With r²SCAN+rVV10//rev-vdW-DF2, we obtain for a layer of Me-amd* on Co(0001) (0.85 nm² cell, Me-amd: N,N'-dimethylacetamidinate) (remark: not checked against measurements) a mean formation energy per adsorbate (1.2 per nm², against CH4(g), NH3(g) and H2(g)) of 3.52 eV, a mean formation energy per adsorbate (2.4 per nm², against CH4(g), NH3(g) and H2(g)) of 3.63 eV and a mean formation energy per adsorbate (3.5 per nm², against CH4(g), NH3(g) and H2(g)) of 3.91 eV.
With r²SCAN+rVV10, we obtain for a substrate-free Hf0.5Zr0.5O2 film 6 cation layers thick, cut parallel to the (010) plane of the monoclinic P21/c crystal (Hf and Zr in alternate planes, with 1 HCl taken up on each face per 27 Å² cell) (remark: not checked against measurements; sensitive to the arrangement of H) a spacing between cation layers 1 and 2 (counted from the face with the higher vacuum level) of 2.604 Å, a spacing between cation layers 2 and 3 (counted from the face with the higher vacuum level) of 2.613 Å, a spacing between cation layers 3 and 4 (counted from the face with the higher vacuum level) of 2.599 Å, a spacing between cation layers 4 and 5 (counted from the face with the higher vacuum level) of 2.611 Å and a spacing between cation layers 5 and 6 (counted from the face with the higher vacuum level) of 2.606 Å.
With r²SCAN, we obtain for an asymmetric Σ3 (11-1)/(-1-15) grain boundary with a [1-10] tilt axis in bcc W (remark: this method missed its lab check) a grain boundary energy of 1.416 J/m² and an excess volume per area of 0.14 Å.
Calculations on the gas-phase dissociation GeH3(OSiMe3)⁻ → GeH3 + OSiMe3⁻ with ωB97M-V//ωB97X-D3(BJ) (remark: not checked against measurements; the ion is at best metastable) yield a dissociation energy at 0 K of 1.00 eV.
With r²SCAN+rVV10, we obtain for monoclinic (P21/c) ZrO2 with V on 12.5% of the cation sites and N on 6.25% of the anion sites (stress-free, one quasi-random Zr28V4O60N4 cell) an effective coordination number of V of 4.0, a mean bond length of V of 1.809 Å, an effective coordination number of Zr of 6.5, a mean bond length of Zr of 2.133 Å, an effective coordination number of O of 3.2 and a mean bond length of O of 2.106 Å.
Calculations on a C atom (in C2H5O2; bonded to H, 2 O and C) of reacted acetic acid (turned into C2H5O2 (with H from the slab, on Si)) on (2×1)-reconstructed Si0.5Ge0.5(100) with each dimer atom capped by a single H (coverage 0.82 per nm²) with r²SCAN on r²SCAN+rVV10 geometries (remark: one random arrangement of the alloy; other products may be lower) yield a Bader charge of C (ground state) of 1.07 e, a Bader charge of C (with the core hole, counting its charge) of -0.05 e and an adsorbate's gain of Bader electrons with the core hole (which overstates the charge transfer) of 0.18.
With LAK + Boltzmann transport with a constant mean free path, we obtain for full-Heusler Ga2IrLi (r2SCAN structure) (remark: the same calculation in r2SCAN missed its lab check) an ordinary weak-field Hall coefficient at 295 K (negative if electron-like) of 0.562 ×10⁻¹⁰ m³/C.
Calculations on Si on Rh's site paired with one Rh vacancy in Rh2Si [Pnma] with RPBE + transition-state theory with r²SCAN vibrations (remark: the same calculation in r2SCAN missed its lab check on diffusion in compounds) yield a log10 of the defect's own diffusion coefficient in cm²/s at 300 °C (along b) of -11.1.
With r²SCAN+rVV10, we obtain for Gd-doped layered hexagonal AlN (16.7% of cation sites, layers held flat) (clamped to the wurtzite phase's (0001) plane at -2% biaxial strain, one quasi-random Al40Gd8N48 cell) (remark: not checked against measurements) an energy relative to the wurtzite film of 550.5 meV per formula unit.
Calculations on N2H4 on the mixed nitrogen/titanium-terminated TiN (100) surface with rev-vdW-DF2 yield a shortest bond from adsorbate N to surface Ti of 2.42 Å, a N-H bond length within the adsorbate of 1.03 Å and a N-N bond length within the adsorbate of 1.45 Å.
Calculations on Cl atom transfer from adsorbed WOCl2 to the Si-terminated (112) surface of tetragonal WSi2, leaving WOCl* with harmonic transition-state theory on RPBE//rev-vdW-DF2 yield a log10 of the forward rate constant in s⁻¹ (200 °C) of 12.5, a log10 of the forward rate constant in s⁻¹ (300 °C) of 12.6, a log10 of the forward rate constant in s⁻¹ (400 °C) of 12.6 and a log10 of the backward rate constant in s⁻¹ (300 °C, per site at unit coverages) of 0.5.
Calculations on a Zn atom (bonded to 4 O; 2.80 Å from the defect) at interstitial H (charge +1; as a hydroxyl; nearest metals Ga at 2.4 Å, Ga at 2.5 Å, Ga at 2.5 Å, Ga at 2.6 Å and Zn at 2.8 Å) in a-InGaZnO4 at a low density of 5.24 g/cm³ with r²SCAN (remark: not checked against measurements; a learned potential made the glass; without the cell's charged background, about 0.2 eV higher per unit of positive charge; with the core hole its sign may differ) yield an initial-state Zn 1s binding-energy shift (relative to its element's mean in the defect-free film) of 0.35 eV and an initial-state Zn 1s binding-energy shift (relative to the same atom without the defect) of 0.42 eV.
Calculations on Ruddlesden-Popper Sr4Ti3O10 with 4 Sr replaced by Ca per 2 formula units (lowest arrangement found, stress-free, space group Aea2, the ideal Ruddlesden-Popper cell's axes a ≤ b, single domain at 0 K and fixed strain) with r²SCAN+rVV10 with PBEsol's Born charges and ε∞ (remark: this method missed its lab check; the Ruddlesden-Popper cell can't hold tilts that may lower it; seems to include a switch that may be irreversible; the cell is polar, so this may be a frozen ferroelectric's response) yield a permittivity between fields of ±1 MV/cm (along b) of 193, a polarization induced by 1 MV/cm (along b, in the stiffer sense) of 8.92 μC/cm², an energy density stored at 1 MV/cm (along b, in the stiffer sense) of 3.95 J/cm³, a polarization induced by 1 MV/cm (along b, in the softer sense) of 25.11 μC/cm² and an energy density stored at 1 MV/cm (along b, in the softer sense) of 3.91 J/cm³.
With HSE06 ΔSCF on r²SCAN+rVV10 geometries, we obtain for a C atom (bonded to H and 2 C; one of 5 alike) of intact adsorbed SiPh(OMe)3 on hydroxylated (-111) face of monoclinic-phase HfO2 bearing 2.3 terminal and 2.3 bridging OH groups per square nanometer (coverage 0.76 per nm²) (remark: its lab check passed, but had no case like this) a core-level C 1s binding energy (from the vacuum level of the adsorbate-free surface, calibrated to one measured line) of 289.43 eV.
Calculations on the point defect Os_{Si} in alpha-quartz SiO2 [#154] (charge +1, spin 1/2, about C2 symmetry, nucleus: Si with 4 O at 1.59 to 1.67 Å, 3.15 Å from the atom with the most spin, mean of 2 alike) with PBEsol on HSE06 geometries (remark: the isotropic part lacks core polarization) yield an isotropic ²⁹Si hyperfine coupling a of -15.6 MHz and an axial ²⁹Si hyperfine coupling b (A∥ = a + 2b) of -1.67 MHz.
Calculations on dissociative ionization of gaseous TiH by electron impact to form Ti⁺ + H + 2 e⁻ with PBE0-D3(BJ)//ωB97X-D3(BJ) (remark: not checked against measurements) yield a thermochemical threshold energy at 0 K of 8.97 eV.
Calculations on the aqueous cleavage of the Si-N bond of Si(OH)3-NHSiH3 (a cluster model of silicon nitride) by acetic acid (3 further explicit waters, etchant at 1 mol/L, associative path) with LC-ωPBE-D3(BJ)/SMD//B3LYP-D4 (remark: this method missed its lab check) yield a Gibbs energy of the reactant complex relative to the separated reactants (25 °C) of 19.4 kJ/mol, a Gibbs energy of the first transition state relative to the separated reactants (Si-O forms, 25 °C) of 51.5 kJ/mol, a Gibbs energy of the intermediate relative to the separated reactants (adduct, 25 °C) of 19.4 kJ/mol, a Gibbs energy of the second transition state relative to the separated reactants (Si-N breaks, 25 °C) of 40.0 kJ/mol and a Gibbs energy of the product complex relative to the separated reactants (25 °C) of 6.0 kJ/mol.
Calculations on CH3I(a) → CH3(a) + I(a) on the Ru(0001) facet with RPBE//rev-vdW-DF2 (remark: not checked against measurements) yield a reaction energy (each species adsorbed separately) of -1.63 eV.
Calculations on hexagonal wurtzite Al0.75Sc0.25N with a cation-site Si fraction of 4.17% and an anion-site C fraction of 4.17% (stress-free, one quasi-random Al34Sc12Si2C2N46 cell) with HSE (remark: not checked against measurements) yield a lattice constant a of 3.223 Å and a lattice constant c of 4.985 Å.
Calculations on the reaction Mo(PhEt)2* → Mo(cyclo[C(CHCH3)CHCHCHCHCH])(PhEt)* + H* on Mo(321) (PhEt: ethylbenzene) with rev-vdW-DF2 yield a C-H distance in the transition state (breaking bond) of 1.57 Å, a magnitude of the transition state's imaginary frequency (rigid slab) of 915 cm-1, a net Bader charge on the adsorbate in the transition state of -1.84 e and a zero-point correction to the forward barrier of -0.16 eV.
Calculations on an N atom (in C2H6N; bonded to 2 C, and to Si of the surface) of reacted Sn(NMe2)4 (split into C6H18N3Sn (on Si) and C2H6N (on Si)) on Si(100)-(2×1), with one H on each dimer atom (coverage 0.85 per nm²) with r²SCAN+rVV10 (remark: other products may be lower) yield a bond length N-C of 1.46 Å, a bond length N-Si (to the surface) of 1.74 Å and a height above the adsorbate-free surface's top heavy atom of 1.7 Å.
With ωB97M-V//ωB97X-D3(BJ), we obtain for the gas-phase dissociative ionization e⁻ + TeF3 → TeF2 + F⁺ + 2 e⁻ (remark: not checked against measurements) a thermochemical threshold energy at 0 K of 20.65 eV.
With harmonic transition-state theory on r²SCAN+rVV10//rev-vdW-DF2, we obtain for HCl* + O* → OH* + Cl* on the mixed cobalt–silicon-terminated (100) surface of CoSi (remark: the same calculation in rev-vdW-DF2 missed its lab check on barriers; the energy of spin polarization is rev-vdW-DF2's; no saddle, as the path falls straight to the products; the slab's lower magnetic state isn't used) a log10 of the forward rate constant in s⁻¹ (200 °C, per site at unit coverages) of 10.6, a log10 of the forward rate constant in s⁻¹ (300 °C, per site at unit coverages) of 10.8, a log10 of the forward rate constant in s⁻¹ (400 °C, per site at unit coverages) of 11.0 and a log10 of the backward rate constant in s⁻¹ (300 °C, per site at unit coverages) of 1.4.
With HSE06 on r²SCAN+rVV10 geometries, we obtain for SrTiO3 in the perovskite structure with 1 Al and 1 F substituting for Ti and O, respectively, per 8 f.u. (lowest arrangement found, stress-free, space group P1) (remark: not checked against measurements; its symmetry isn't settled) a theoretical band gap of 3.31 eV.
Calculations on the reaction O-H* + MoOCl4 → O-MoOCl3* + HCl at a full inhibitor layer of butylphosphonic acid (bound by BuPO3H2 + OH* → PC4H10O3* + H2O; 5.4 per nm²) on amorphous Al2O3 with 7.2 OH per nm² (1.11 nm² cell) with r²SCAN+rVV10 (remark: not checked against measurements; from a constrained structure, not a true saddle; one patch of a glass that a learned potential made; the reference layer relaxed to a lower form; the slab has a lower form) yield a transition-state energy (relative to the separated reactants) of 8.47 eV, an activation barrier (from the adsorbed state) of 8.96 eV and a shift of the transition-state energy by the inhibitor (inhibited less uninhibited surface, each at its best site) of 9.74 eV.
With r²SCAN+rVV10, we obtain for an adatom of C on free-standing monolayer 2H-WS2 (remark: the same atoms are lower as another defect; not checked against measurements) a formation energy when neutral (from graphite) of 5.95 eV.
Calculations on the reaction Ta((CH3)3CN)(N(CH3)2)3* → Ta(N(CH3)2)3* + (CH3)3CN* on Si-terminated TaSi2(10-12) with optB88-vdW//rev-vdW-DF2 (remark: this method puts whole depositions too far uphill) yield a reaction energy (each species adsorbed separately) of -1.23 eV.
Calculations on the gas-phase reaction Al(CH3CH(CH2)CH3)F2 → Al(CH3CH(CH2)CH3)F + F with r²SCAN+rVV10//PBE0-D3(BJ) (remark: not checked against measurements) yield a reaction enthalpy at 298 K of 652.3 kJ/mol.
Calculations on the point defect As_{O} in beta-Ga2O3 (on the O site with 3 Ga neighbours at a mean 1.91 Å, net spin 1 μB at charge +2 and 0 μB at charge +1, in a metastable form at charge +1) with DD-r²SCAN (remark: one charge is never the lowest (negative U); such barriers missed their lab check, and real ones can be far lower) yield a classical capture barrier from the configuration-coordinate curves (electron capture at charge +2) of 0.50 eV and a Marcus capture barrier (electron capture at charge +2) of 0.46 eV.
With LAK ΔSCF on r²SCAN geometries, we obtain for a Hf atom (bonded to 5 O at 1.99 to 2.13 Å; 2.1 Å from the defect's centre; 3.1 Å into the monoclinic HfO2(010) from the electrode's outer plane) at an O vacancy (1.6 Å into the monoclinic HfO2(010) from the electrode's outer plane) in a stack of m-HfO2(010) with TiN(001) top and bottom electrodes and 7.5 additional O atoms per nm² (remark: atoms' shifts narrowly missed their lab check; one small model of the interface; a lower structure may be missing; a final state screened by an electron from the metal, up to 1 eV under the poorly screened one; the shift's zero is unsure by a few tenths of an eV; the frozen core made Hf's shifts 21% too large in test molecules) a core-level Hf 4f binding-energy shift (relative to the mean line 3 to 5.5 Å from the metal in the monoclinic HfO2(010) without the defect) of 0.00 eV.
With transition-state theory on optB88-vdW//r²SCAN+rVV10 (no better than guessing on published processes), we obtain for the initial uptake of methoxo(methyl)bis(methylcyclopentadienyl)hafnium with no inhibitor on bare TiN(100) versus amorphous SiO2 with 4.1 OH per nm² (precursor at 10 Pa) (remark: r2SCAN+rVV10 missed its lab check on sticking probabilities; first steps on ideal surfaces, not a film's selectivity; one patch of a glass that a learned potential made; the limits are for a further step that takes 1 s or no time; the reference surface relaxed to a lower form; the slab has a lower form; this approach missed its lab check on selectivity; uptake on TiN(100) may be too high) a lower limit of log10 of the uptake rate on TiN(100) over that on SiO2 (150 °C) of -3.4, a lower limit of log10 of the uptake rate on TiN(100) over that on SiO2 (250 °C) of -6.8, a lower limit of log10 of the uptake rate on TiN(100) over that on SiO2 (350 °C) of -9.0, a upper limit of log10 of the uptake rate on TiN(100) over that on SiO2 (150 °C) of -0.8, a upper limit of log10 of the uptake rate on TiN(100) over that on SiO2 (250 °C) of -2.1 and a upper limit of log10 of the uptake rate on TiN(100) over that on SiO2 (350 °C) of -3.0.
With harmonic transition-state theory on RPBE//rev-vdW-DF2, we obtain for the SiF3I* → SiF3* + I* step on ruthenium/silicon-terminated CsCl-type RuSi(110) (remark: the reactant is unbound in this method, so this means little) a log10 of the forward rate constant in s⁻¹ (200 °C) of 7.6, a log10 of the forward rate constant in s⁻¹ (300 °C) of 8.4 and a log10 of the forward rate constant in s⁻¹ (400 °C) of 9.0.